DFT results

1. orthorhombic Ga2La5O2 in Ima2: DFT (r2SCAN) density 5.95 g/cm³, energy above competing phases 56 meV/atom, cohesive energy 5.09 eV/atom, states at Fermi level 0.57 per eV per atom
2. monoclinic LaSr2Si in C2/c: DFT (r2SCAN) density 3.56 g/cm³, energy above competing phases 39 meV/atom, cohesive energy 3.43 eV/atom, states at Fermi level 0.54 per eV per atom
3. rhombohedral WAlO3 in R-3: DFT (r2SCAN) density 8.92 g/cm³, energy above competing phases 177 meV/atom, cohesive energy 6.45 eV/atom
4. tetragonal FeCr8Si3 in P4_2/mmc: DFT (r2SCAN) density 6.83 g/cm³, energy above competing phases 52 meV/atom, cohesive energy 4.00 eV/atom, states at Fermi level 0.74 per eV per atom
5. Mg6CoRu3 in R32: DFT (r2SCAN) density 5.16 g/cm³, energy above competing phases 55 meV/atom, cohesive energy 3.44 eV/atom, states at Fermi level 0.59 per eV per atom
6. orthorhombic TiSc2SrS6 in Cmcm: DFT (r2SCAN) density 2.86 g/cm³, energy above competing phases 15 meV/atom, cohesive energy 5.28 eV/atom
7. ZnGa2SiS6 in Fdd2: r2SCAN+rVV10 density 3.38 g/cm³, energy above competing phases 18 meV/atom, cohesive energy 3.94 eV/atom
8. triclinic NiAgPS4 in P-1: r2SCAN+rVV10 density 3.88 g/cm³, energy above competing phases 59 meV/atom, cohesive energy 3.73 eV/atom
9. triclinic Ga3LaO3 in P-1: DFT (r2SCAN) density 6.76 g/cm³, energy above competing phases 72 meV/atom, cohesive energy 5.04 eV/atom, states at Fermi level 0.10 per eV per atom
10. trigonal Zr2SrAs3 in P-3m1: SCAN density 5.94 g/cm³, states at Fermi level 0.33 per eV per atom
11. monoclinic V3As2Se3 in C2/m: r2SCAN+rVV10 density 6.39 g/cm³, energy above competing phases 103 meV/atom, cohesive energy 4.35 eV/atom, states at Fermi level 0.16 per eV per atom
12. tetragonal ZrZnCaS4 in P4_122: DFT (r2SCAN) density 3.45 g/cm³, energy above competing phases 74 meV/atom, cohesive energy 4.68 eV/atom
13. monoclinic FeLu4SbO10 in Pm: r2SCAN+U density 8.63 g/cm³, energy above competing phases 26 meV/atom
14. monoclinic RuZnAg2O4 in C2/c: DFT (r2SCAN) density 7.32 g/cm³, energy above competing phases 9 meV/atom, cohesive energy 4.02 eV/atom, states at Fermi level 0.03 per eV per atom
15. trigonal ScPtTmO5 in P3m1: DFT (r2SCAN) density 8.58 g/cm³, energy above competing phases 291 meV/atom
16. triclinic NiSrC in P-1: DFT (r2SCAN) density 4.66 g/cm³, energy above competing phases 10 meV/atom, cohesive energy 4.83 eV/atom, states at Fermi level 0.26 per eV per atom
17. trigonal BeMgSe2 in P3m1: r2SCAN+rVV10 density 4.24 g/cm³, energy above competing phases 41 meV/atom, cohesive energy 3.94 eV/atom, states at Fermi level 0.04 per eV per atom
18. hexagonal Fe2ThGeC in P6_3/mmc: DFT (r2SCAN) density 8.80 g/cm³, energy above competing phases 167 meV/atom, cohesive energy 5.56 eV/atom, states at Fermi level 0.56 per eV per atom
19. cubic CaSrSi in F-43m: LAK density 2.54 g/cm³, energy above competing phases 54 meV/atom
20. tetragonal V9Nb2SiB6 in P4/mcc: DFT (r2SCAN) density 6.20 g/cm³, energy above competing phases 109 meV/atom, cohesive energy 6.04 eV/atom, states at Fermi level 0.36 per eV per atom
21. monoclinic Ba5CAs2 in P2_1: DFT (r2SCAN) density 4.58 g/cm³, energy above competing phases 41 meV/atom, cohesive energy 3.78 eV/atom
22. orthorhombic FeLiSeS in Pna2_1: r2SCAN+rVV10 density 3.41 g/cm³, energy above competing phases 3 meV/atom, cohesive energy 3.93 eV/atom
23. triclinic FeCu2F6 in P-1: r2SCAN+U density 4.69 g/cm³, energy above competing phases 22 meV/atom
24. orthorhombic Pt3MoP5 in Pnma: r2SCAN+rVV10 density 9.64 g/cm³, energy above competing phases 335 meV/atom, cohesive energy 5.08 eV/atom, states at Fermi level 0.34 per eV per atom
25. cubic NiTi5N in Fd-3m: DFT (r2SCAN) density 5.35 g/cm³, energy above competing phases 143 meV/atom, cohesive energy 5.31 eV/atom, states at Fermi level 0.96 per eV per atom
26. orthorhombic ScClF6 in Cmcm: DFT (r2SCAN) density 2.54 g/cm³, energy above competing phases 33 meV/atom, cohesive energy 3.76 eV/atom
27. orthorhombic AgAsSe3 in Pna2_1: r2SCAN+rVV10 density 5.14 g/cm³, energy above competing phases 36 meV/atom, cohesive energy 2.95 eV/atom
28. orthorhombic NpBN in Cmcm: DFT (r2SCAN) density 11.82 g/cm³, energy above competing phases -27 meV/atom, cohesive energy 6.35 eV/atom, states at Fermi level 0.20 per eV per atom
29. orthorhombic Ti4O3N2 in Pmmm: DFT (r2SCAN) density 4.93 g/cm³, energy above competing phases 14 meV/atom, cohesive energy 6.70 eV/atom, states at Fermi level 0.39 per eV per atom
30. hexagonal Hf2ZnCaN4 in P6_3mc: DFT (r2SCAN) density 8.55 g/cm³, energy above competing phases 25 meV/atom, cohesive energy 5.90 eV/atom
31. tetragonal FeLiSe2 in P-42m: r2SCAN+rVV10 density 3.70 g/cm³, cohesive energy 3.74 eV/atom
32. Cu2RuS3 in Pca21: r2SCAN+rVV10 density 6.14 g/cm³, energy above competing phases 59 meV/atom, cohesive energy 4.45 eV/atom